Computed values

rev-vdW-DF2 predicts that HfCp2Cl2 adsorbed on bare W(110) (coverage 0.88 per nm², intact) (remark: the same calculation in r2SCAN+rVV10 missed its lab check; at best metastable, as a reacted form is lower in r2SCAN+rVV10) has an adsorption energy (negative if bound) of -1.90 eV.

HSE gives Li on Zr's site in monoclinic ZrO2 [P21/c] (in its lowest form at each charge) (remark: not checked against measurements) a change in formation energy at a hydrostatic volume change of -1.5% (charge -3, Fermi level at the valence band top) of 103 meV, a change in formation energy at a hydrostatic volume change of +1.5% (charge -3, Fermi level at the valence band top) of -68 meV, a change in formation energy at -2% biaxial strain in the (001) plane (charge -3, Fermi level at the valence band top) of 426 meV, a change in formation energy at +2% biaxial strain in the (001) plane (charge -3, Fermi level at the valence band top) of -341 meV, a change in formation energy at -1% strain under uniaxial stress along [100] (charge -3, Fermi level at the valence band top) of 133 meV and a change in formation energy at +1% strain under uniaxial stress along [100] (charge -3, Fermi level at the valence band top) of -133 meV.

ωB97M-V//ωB97X-D3(BJ) gives the gas-phase dissociation IrCl2Br2 → IrCl2Br + Br (remark: not checked against measurements; a ground state's spin is unsure) a bond dissociation energy at 0 K of 1.59 eV.

rev-vdW-DF2 gives In in place of one Mo atom 5.0 Å below the Si-terminated tetragonal MoSi2(112) surface (remark: this method missed its lab check on pure metals) a substitution energy (In taken from gaseous InH3 minus 3/2 H2, Mo returned to solid Mo) of 2.38 eV.

r2SCAN+rVV10 gives the band of the Si-C stretch of CH3 bonded to Si (mixed with the motion of the slab's own bonds; 8 modes per cell) on α-cristobalite SiO2(101) with 4.9 Si-CH3 per nm² (1.6 nm² cell) (remark: less sure, as it couples to atoms that were held) a share of the named motion in the band of 64 %.

r2SCAN+rVV10 gives the reaction N-H* + butanal → N-(butanal·H)* on AlN(0001), with NH2 on three in four of the top Al atoms and NH3 on the rest (1.00 nm² cell) (remark: the polar slab has an unscreened field) a Bader charge of the reacting C atom at the transition state of 1.03 e and a Bader charge of the reacting O atom at the transition state of -1.28 e.

LAK ΔSCF on r2SCAN geometries gives the metal atom (of those within 4 Å) whose 1s level changes most at interstitial H (charge +1) in amorphous oxide of In and Zn in the atomic ratio 1:5 (remark: not checked against measurements; a learned potential made the glass; without the cell's charged background, about 0.2 eV higher per unit of positive charge; most sites include a lasting rearrangement of the glass) a core-level Zn 2p binding-energy shift (relative to its element's mean in the defect-free film, mean over 7 sites where that is Zn) of 0.14 eV, a core-level Zn 2p binding-energy shift (relative to its element's mean in the defect-free film, lowest of 7 sites where that is Zn) of -0.10 eV and a core-level Zn 2p binding-energy shift (relative to its element's mean in the defect-free film, highest of 7 sites where that is Zn) of 0.57 eV.

r2SCAN+rVV10//rev-vdW-DF2 gives CH2NH adsorbed on Si/Ti-terminated C54-TiSi2(131) (axes a < b < c) (remark: the same calculation in rev-vdW-DF2 missed its lab check on binding energies) a harmonic free energy of adsorption at 10 Pa (200 °C) of -1.06 eV, a harmonic free energy of adsorption at 10 Pa (300 °C) of -0.78 eV and a harmonic free energy of adsorption at 10 Pa (400 °C) of -0.51 eV.

r2SCAN+rVV10 predicts that an M-phase (P21/c) Hf$_{0.5}$Zr$_{0.5}$O$_{2}$ ($\bar{1}$01) film with 8 layers of metal ions and vacuum on both sides (Hf/Zr alternating plane by plane, after adsorption of 3 H$_{2}$O per side per 35 Å² cell) (remark: not checked against measurements) has a spacing between cation layers 1 and 2 (counted from the surface, mean of both faces) of 2.046 Å, a spacing between cation layers 2 and 3 (counted from the surface, mean of both faces) of 1.990 Å, a spacing between cation layers 3 and 4 (counted from the surface, mean of both faces) of 1.982 Å and a spacing between cation layers 4 and 5 (counted from the surface, mean of both faces) of 1.987 Å.

GGA-PBEsol gives a 3-atom Pd cluster on Si(111), with one CH3 on each top Si atom (lowest form found, unreacted with the surface) (remark: the same calculation in r2SCAN+rVV10 missed its lab check; rests on an intact structure that is metastable against reacting with the surface) an energy per atom relative to the bulk metal of 2.25 eV and a binding energy per atom against free atoms (positive if bound) of 2.19 eV.

PBEsol (partly with r2SCAN force constants) + T-matrix and Boltzmann transport gives Cu on C's site in 4H-SiC [P63mc] (4H polytype, quasi-cubic (k) C site, neutral, 3 unpaired electrons, 1e20 defects/cm³) (remark: the same calculation in r2SCAN missed its lab check; leaves out scattering by the defect's spin or reorientation; from a small supercell, whose images affect the defect strongly) a mean phonon-defect scattering rate (2 THz) of 0.98 ns⁻¹, a mean phonon-defect scattering rate (3 THz) of 19 ns⁻¹, a mean phonon-defect scattering rate (4 THz) of 570 ns⁻¹, a mean phonon-defect scattering rate (6 THz) of 58 ns⁻¹, a mean phonon-defect scattering rate (8 THz) of 120 ns⁻¹ and a mean phonon-defect scattering rate (12 THz) of 120 ns⁻¹.

CCSD(T)//ωB97X-D3(BJ) predicts that the gas-phase ion-pair formation e⁻ + RuCpH → RuCp⁺ + H⁻ + e⁻ (remark: not checked against measurements; some of this molecule's thresholds have a large triples correction) has a thermochemical threshold energy at 0 K of 8.22 eV.

r2SCAN+rVV10 predicts that SiH$_{2}$Cl$_{2}$ adsorbed on fluorinated anatase TiO$_{2}$(101), with 5.2 terminal F and 5.2 bridging F per nm² (adsorbed without dissociation, 0.86/nm²) (remark: not checked against measurements) has an adsorption energy (negative if bound) of -0.35 eV.

r²SCAN gives O interstitial in 1:4:1 (In:Ga:Zn) amorphous In-Ga-Zn oxide (site relaxing to a peroxide at q = 0, d(O–Ga) = 1.90 Å and d(O–Zn) = 2.00 Å on the first O, d(O–Ga) = 2.00, 2.18 Å on the second) (remark: a learned potential made the glass; not checked against measurements, and a related check on crystals missed; a single hole may be bound too weakly; one site in one model) an effective correlation energy U of 0.31 eV.

rev-vdW-DF2//r2SCAN+rVV10 predicts that H2O adsorbed on a full inhibitor layer of iodoethane (bound by EtI → C2H5* + I*; 2.7 per nm²) on bare Cu(111) (1.48 nm² cell) (remark: r2SCAN+rVV10 missed its lab check on layers' densities and losses) has a molecular adsorption energy (negative if bound) of -0.02 eV.

r2SCAN+rVV10 predicts that yttrium-doped wurtzite AlN (8.33% of cation sites) ((0001) film, +3% epitaxial strain, one Al$_{44}$Y$_{4}$N$_{48}$ SQS supercell) (remark: not checked against measurements) has a static permittivity perpendicular to c (at fixed strain) of 9.06 and a static permittivity along c (at fixed strain) of 11.05.

r2SCAN on r2SCAN+rVV10 geometries gives the reaction Si-H + H2S → Si-SH + H2 of one molecule with one Si-H bond in amorphous Si$_{36}$N$_{22}$C$_{28}$H$_{54}$ (SiCN:H, [H] = 39 at.%) (for one reaction site picked to give a low-energy transition state, where H bonded to 1 Si is displaced from Si bonded to 1 H, 2 N and 1 C, breaking a 1.49 Å bond) (remark: the same calculation in r2SCAN+rVV10 missed its lab check on reaction energies; the glass is a bond-switching model) a reaction energy (from the free gas and the empty glass, with the by-product removed to the gas, negative if favourable) of -0.38 eV.

rev-vdW-DF2 predicts that CH$_{2}$N* → CH$_{2}$* + N* on Si-terminated TiSi(210) (b < c < a) (remark: this method missed its lab check) has an activation barrier from the adsorbed reactant of 1.56 eV.

r2SCAN on r2SCAN+rVV10 geometries predicts that adsorbed atomic H on bare Co(0001) (coverage 1.19 per nm²) has a work function with the adsorbate of 5.02 eV.

RPBE//rev-vdW-DF2 gives the reaction Al(CH3)3Br* + TiBr3* → Al(CH3)2Br* + Ti(CH3)Br3* on Al-terminated γ-TiAl(110) (remark: may include the slab's own magnetism; the barrier may be too low, as DFT didn't follow the whole path; only an estimate, as no saddle converged) an activation barrier from the separately adsorbed reactants of 0.44 eV.

r2SCAN+rVV10 with PBEsol's Born charges and ε∞ gives a (001) superlattice of anatase TiO2 and HfO2 (2 and 2 cation planes in turn, stress-free, space group P21/m, the ideal anatase cell's axes a ≤ b, single domain at 0 K and fixed strain) (remark: this method missed its lab check) a mean static permittivity of 28.5, a static permittivity normal to the layers of 16.6, a static permittivity along a of 46.0, a static permittivity along b of 22.7 and a static permittivity along c of 16.9.

HSE06 on r2SCAN+rVV10 geometries gives Al$_{0.67}$Sc$_{0.33}$N:B (8.33 cat%), layered hexagonal structure with the layers fixed flat (Al$_{28}$Sc$_{16}$B$_{4}$N$_{48}$ SQS supercell, one configuration, coherent with wurtzite (0001) at 0% biaxial strain) (remark: not checked against measurements) a highest filled level relative to the wurtzite film's (aligned at the anions) of 0.59 eV and a lowest empty level relative to the wurtzite film's (aligned at the anions) of -0.34 eV.

HSE06 ΔSCF on r2SCAN+rVV10 geometries gives a surface O atom (bonded to 2 Ga, and to C of the adsorbate; 0.1 Å above the adsorbate-free surface's top heavy atom) beside reacted hexafluoroacetylacetone (enol) (split into C5HF6O2 (on Ga and O) and H (on O)) on bare β-Ga2O3(010) (coverage 0.73 per nm²) (remark: its lab check passed, but had no case like this; the surface is metastable, as it has a lower form; other products may be lower) a core-level O 1s binding energy (from the vacuum level of the adsorbate-free surface, calibrated to one measured line) of 537.29 eV and a core-level O 1s binding-energy shift (relative to the substrate's own line) of 1.00 eV.

r²SCAN gives the alloy Cu$_{0.833}$Al$_{0.167}$ with atoms randomly distributed on an fcc lattice a lattice constant a of 3.627 Å, a mean Al-Al bond length of 2.717 Å, a mean Al-Cu bond length of 2.558 Å and a mean Cu-Cu bond length of 2.562 Å.

r²SCAN gives Mo interstitial in a-Ta$_{36}$Si$_{14}$N$_{50}$ (starting positions at the largest voids, after relaxation, mean over sites) (remark: not checked against measurements; a learned potential made the glass; the glass settled further at some sites) a solution energy (against bulk Mo) of 0.71 eV.

RPBE ΔSCF on r2SCAN+rVV10 geometries gives a surface Ni atom (bonded to 6 Al and 4 Ni, and to Mo of the adsorbate; 0.3 Å below the adsorbate-free surface's top heavy atom) beside intact adsorbed MoCl5 on bare NiAl(110) surface (adsorbed at an areal density of 1.08/nm²) (remark: its lab check passed, but had no case like this; may be in another magnetic state) a core-level Ni 2p3/2 binding energy (from the Fermi level, calibrated to one measured line) of 852.38 eV and a core-level Ni 2p3/2 binding-energy shift (relative to the substrate's own line) of -0.49 eV.

HSE gives the carbon-boron pair (CSi–BSi) in β-silicon nitride [P6$_{3}$/m] (charge 0, spin 1/2, about C1 symmetry, nucleus: N with 2 Si at 1.72 Å, with the most spin) an isotropic ¹⁴N hyperfine coupling a of 24.3 MHz, an axial ¹⁴N hyperfine coupling b (A∥ = a + 2b) of 37.3 MHz, a quadrupole coupling eQVzz/h of ¹⁴N of 5.16 MHz, a field-gradient asymmetry η of 0.65, a net spin on the atom (in its Voronoi cell) of 0.782 electrons and a net s spin on the atom (in its PAW sphere) of 0.018 electrons.

r2SCAN + defect scattering theory predicts that off-center C on the Ta site in tantalum disilicide [P6$_{2}$22] (remark: not checked against measurements) has a residual resistivity in the dilute limit (averaged over directions) of 65.3 μΩ cm per at.%, a residual resistivity in the dilute limit (along a) of 76.6 μΩ cm per at.% and a residual resistivity in the dilute limit (along c) of 42.5 μΩ cm per at.%.

DLPNO-CCSD(T)/CBS//B3LYP-D4 plus ωB97M-V/SMD solvation with no outer waters predicts that the displacement of 2 H$_{2}$O from [Ru(H$_{2}$O)$_{6}$]²⁺(aq) by C$_{2}$O$_{4}$²⁻(aq) to form [Ru(C$_{2}$O$_{4}$)(H$_{2}$O)$_{4}$](aq) (ligand, in any protonation state: oxalate) (remark: the same calculation in ωB97M-V/SMD missed its lab check; the method's mean absolute error on like measurements is 9.5 log units) has a log10 of the binding constant at 25 °C of 17.7.

rev-vdW-DF2 predicts that Pt in place of one Si atom in the top plane of the Ru/Si-terminated CsCl-type RuSi(110) surface has a height of Pt above the clean surface's top atoms of 0.27 Å, a displacement of Pt from the lattice site of 0.27 Å, a distance from Pt to the nearest Si of 2.61 Å, a distance from Pt to the nearest Ru of 2.70 Å, a Bader charge of Pt of -0.55 e and a largest displacement of a host atom of 0.34 Å.

HSE06 on r2SCAN+rVV10 geometries gives the AcBbA BcCaB structure of bilayer α-In$_{2}$Se$_{3}$ with octahedral sides out and tetrahedral sides in (biaxial strain ε = -4%, site order: bottom to top, uppercase = anion) (remark: not checked against measurements; a layer's own planes slip at some shifts, so it may keep its form only by symmetry) a mean electrostatic potential at the upper layer's atoms minus the lower's of -8.2 mV.

ωB97M-V/SMD//B3LYP-D4 predicts that the aqueous oxidation of the Si-H bond of SiH-H on an edge of a ten-atom cage cut from silicon and capped with H, as on a (100) face (a cluster model of silicon) by H2O2 (3 additional explicit water molecules, 1 M etchant, stepwise oxidation) (remark: this method missed its lab check; in ωB97M-V/SMD it lies below a neighboring minimum, so is no barrier from that side) has a Gibbs energy of the first transition state relative to the separated reactants (Si-O forms and 2 H transfers, 25 °C) of 101.5 kJ/mol.